According to r²SCAN, Zr at the Ru/TiN coincidence phase boundary, (0001) plane of Ru against the N-terminated (111) plane of TiN (solute coverage 1 atom per 1.01 nm², 16:13 coincidence cell, 13.9° rotation, TiN strained 0.3% and 0.3%) (remark: not checked against measurements; an idealized interface, with no sites tried inside the TiN) has a ΔE_seg^s, bulk Ru substitutional site → TiN fracture surface (negative if segregation is favored) of -3.69 eV.
According to harmonic transition-state theory on rev-vdW-DF2, the reaction Ti(N(CH3)2)3(Cp)* → Ti(N(CH3)2)3* + (Cp)* on N/Ti-terminated TiN(100) (remark: this method missed its lab check on barriers; the saddle is mainly another motion than the bond's breaking) has a log10 of the forward rate constant in s⁻¹ at 200 °C of 7.8, a log10 of the forward rate constant in s⁻¹ at 300 °C of 8.8, a log10 of the forward rate constant in s⁻¹ at 400 °C of 9.5, a log10 of the reverse rate constant in s⁻¹ at 300 °C, per site at unit coverages of -5.3 and a common logarithm of the reaction probability per molecule striking the surface from the gas at 300 °C of -4.8.
At the DD-r2SCAN level, Tc on Al's site in α-Al2O3 (space group R-3c) (net spin 3 μB at charge +1 and 2 μB at charge 0) (remark: such values missed their lab check) shows a vertical optical emission energy, conduction band to defect, charge +1 before capture of 4.04 eV, a vertical optical transition energy for electron ionization at q = 0 of 6.27 eV, an Eem^vert (h⁺ capture, initial q = 0) of 3.87 eV and a vertical photoionization energy for hole emission from charge state +1 of 6.11 eV.
According to PBEsol on rescaled r2SCAN geometries, (100) cleavage through a layer of substitutional Re on Mo sites in Mo (molybdenum) (space group Im-3m) (Γ_Re = 2.52 nm⁻² (1 per 4 primitive 2D cells), cell charge q = 0, cleaved between atomic planes spaced by 1.58 Å) (remark: not checked against measurements; may be of another magnetic state) has a change in the work of rigid separation from the pure host value, per rhenium atom of 0.12 eV, an ideal cleavage strength (rigid separation, estimated at the opening where the r2SCAN stress peaks) of 42.9 GPa and a relative change in peak traction compared with the pure crystal, estimated at the r2SCAN peak opening of 1.7 %.
At the harmonic transition-state theory on rev-vdW-DF2 level, SiHCl3* → SiCl3* + H* on Co/Si-terminated CoSi(100) with 3.4 preadsorbed CO per nm² (simulation cell of 1.17 nm² in the surface plane) (remark: this method missed its lab check on clean surfaces' barriers; an earlier saddle may be higher; may be too fast, as any rise to the separated fragments isn't counted) shows a log10 of the reactive uptake coefficient at 300 °C, excluding site blocking by the layer of 0.0.
According to HSE06 on r2SCAN geometries, an O atom (bonded to 1 Ga and 2 Zn; 3.79 Å from the defect) at interstitial H (charge -1; as a hydroxyl; nearest metals Ga at 2.2 Å, Ga at 2.5 Å, Zn at 2.6 Å, Zn at 2.6 Å and Zn at 2.9 Å) in amorphous Ga-Zn-O with Ga:Zn = 1:5 (remark: such values missed their lab check; a learned potential made the glass; it may ionize in a larger cell; metals trap two of the electrons, and in HSE06 such forms are almost never as stable as charge +1) has an electric quadrupole coupling constant C_Q of the O-17 nucleus of -4.96 MHz.
At the B3LYP-D4/C-PCM level, the transition state in the aqueous cleavage of the Hf-N bond of Hf(OH)3-NHHf(OH)3 (a cluster model of the oxidised surface of a nitride of Hf) by acid hydrolysis with H3O⁺ (3 further explicit waters, etchant at 1 mol/L, hydrolysis; at this point: Hf-N breaks) (remark: the vibrations don't confirm a saddle) shows a Hf-N bond distance (bond to the leaving group) of 3.537 Å and a magnitude of the unstable-mode frequency of 29 cm^-1.
According to GGA-PBEsol, P42/nmc tetragonal HfO2, Ba on 6.25% of cation sites, compensating O vacancies on 3.12% of O sites (εxx = εyy = 0% referred to the polar phase's (111) plane, this phase's own lowest-energy orientation, one SQS realization, Hf30Ba2O62) (remark: the same calculation in r2SCAN+rVV10 missed its lab check; the tetragonal cell is distorted, and is tetragonal only on average) has an average clamped static dielectric constant of 29.7, a static permittivity normal to the film at fixed strain, with its fourfold axis at about 55° to the film's normal of 29.9, a lowest eigenvalue of the clamped static dielectric tensor of 24.3, an intermediate principal value of the clamped static dielectric tensor of 30.3 and a largest eigenvalue of the static dielectric tensor at fixed strain of 34.5.
According to r2SCAN-D4/SMD//B3LYP-D4, the aqueous cleavage of the Si-Ge bond of SiH2(OH)-GeH3 (a cluster model of SiGe) by acid hydrolysis with H3O⁺ (3 further explicit waters, etchant at 1 mol/L, direct path with no adduct) (remark: this method missed its lab check; the change with temperature is unreliable; probably too high, as the hydronium must stay beside the bond; ωB97M-V's barriers for Ge and SiGe are far above those from measured etch rates) has a base-10 logarithm of the per-bond Eyring rate in s⁻¹ at 80 °C and an etchant concentration of 1 mol L⁻¹ of -7.4 and a base-10 logarithm of the per-bond Eyring rate in s⁻¹ at 160 °C and an etchant concentration of 1 mol L⁻¹ of -5.5.
According to PBEsol ΔSCF on r2SCAN+rVV10 geometries, an O atom (in C2H3O2; bonded to C, and to Ti of the surface) of the adsorbed product of the step OH* + AcOH → OAc* + H2O on (001)-oriented anatase TiO2 after surface hydroxylation (4.7 × 10¹⁴ terminal OH groups/cm²) (surface coverage 0.78 nm⁻²) (remark: the real surface's full reconstruction is left out; the product may have lower forms) has an O 1s binding energy (referenced to the vacuum level of the adsorbate-free surface, calibrated to one measured line) of 537.41 eV and an O 1s CLS relative to the substrate component of 1.73 eV.
At the HSE06 on r2SCAN geometries level, an O atom (bonded to 3 Ga at 1.81 to 2.08 Å) in non-crystalline In–Ga–Zn oxide with [In]:[Ga]:[Zn] = 1:4:1 (quenched structure 6, no defects) (remark: such values missed their lab check; a learned potential made the glass) shows an electric quadrupole coupling constant C_Q of the O-17 nucleus of 5.34 MHz.
At the PBE0-D3(BJ)/SMD//B3LYP-D4 with no outer waters level, the aqueous half-reaction [SbF4(OH)2]⁻ + 2 H⁺ + 2 e⁻ ⇌ [SbF4(H2O)]⁻ + H2O (remark: the same calculation in ωB97M-V/SMD missed its lab check; the method's mean absolute error on like measurements is 0.38 V) shows a standard potential E° vs. SHE of 0.51 V.